First-principles data

## Pd2AgTe4 (space group I41/amd)
HISS results
D(E) averaged from about 0.4 eV below to about 0.4 eV above EF: 0.435 states/eV per atom

## VSe5 (space group Cmcm)
HSE12s results
remark: doubtful: the k-mesh, or the interpolation on it, may be too coarse
D(E) averaged from about 0.4 eV below to about 0.4 eV above EF: 0.126 states/eV per atom

## RhSnPb (space group Ima2)
OFR2 results
D(E) averaged from about 0.4 eV below to about 0.4 eV above EF: 0.491 states/eV per atom

## TiSn3S5Se3 (space group P1)
HSE06+D3(BJ) results
D(E) averaged from about 0.4 eV below to about 0.4 eV above EF: 0.078 states/eV per atom

## HfTi3C2N2 (space group P4mm), Mn incorporated on the Ti sublattice (Mn(Ti)) (site 1 of 3), 1-in-12 replacement
r2SCAN results
D(E) averaged from about 0.4 eV below to about 0.4 eV above EF: 0.279 states/eV per atom
spin polarisation in the vicinity of the Fermi level: 7.52 %
total magnetization of the cell: 4.196 μB
maximum spin magnetic moment on a single atom: 3.981 μB

## NpSbSe (space group P4/nmm), Br substituting for Se, 1 in 8
LDA results
D(E) averaged from about 0.4 eV below to about 0.4 eV above EF: 2.214 states/eV per atom
spin polarisation in the vicinity of the Fermi level: 89.15 %
total magnetization of the cell: 31.03 μB
maximum spin magnetic moment on a single atom: 3.599 μB

## Ag11AuAlSn3 (space group P4/mmm)
HSE06 results
remark: doubtful
D(E) averaged from about 0.4 eV below to about 0.4 eV above EF: 0.234 states/eV per atom

## Sr2Rh4Sn3Bi (space group P-4m2)
LDA results
D(E) averaged from about 0.4 eV below to about 0.4 eV above EF: 0.616 states/eV per atom

## AuAg12In2Sn (space group P4mm), neutral Au interstitial (Au(i)), 32-atom supercell
PBEsol results
D(E) averaged from about 0.4 eV below to about 0.4 eV above EF: 0.274 states/eV per atom

## Ca5Ge3 (space group I4/mcm), neutral He interstitial, 32-atom cell
LDA results
remark: doubtful: the average over energy may be far from the value at the Fermi level itself, and can even change the other way
D(E) averaged from about 0.4 eV below to about 0.4 eV above EF: 0.469 states/eV per atom

## L12 TiAl3, Pb incorporated on the Ti sublattice (Pb(Ti)), dopant: Pb, 25%
HSE12s results
D(E) averaged from about 0.4 eV below to about 0.4 eV above EF: 0.377 states/eV per atom

## Y8GeP3Te4 (space group R-3m)
PBEsol results
D(E) averaged from about 0.4 eV below to about 0.4 eV above EF: 0.318 states/eV per atom